First-principles data

reaction Ir(C2H4)2(acac)* → Ir(CH3C(O)CC(CH3)O)(C2H4)2* + H* on Ir(211) precovered with 5.5 H per nm², 1.82 nm² cell, acac: acetylacetonate; rev-vdW-DF2 (remark: this method missed its lab check on clean surfaces' barriers); barrier height from the adsorbed reactant to the transition state: 1.06 eV; Ea,app (from the gas-phase reactant): -0.94 eV; transition-state energy relative to that on the clean surface, both referenced to the gas phase: 1.42 eV
reaction SiH3OCH3* → SiH2OCH3* + H* on Si-terminated ZrSi2(021) (axes c < a < b); r²SCAN+rVV10//rev-vdW-DF2 (remark: the same calculation in rev-vdW-DF2 missed its lab check); barrier height from the adsorbed reactant to the transition state: 0.43 eV; Ea,app (from the gas-phase reactant): -0.62 eV